* orthorhombic Ga1 Mo1 Pt1 (Cmmm): DFT (r2SCAN) volume 15.2 Å^3/atom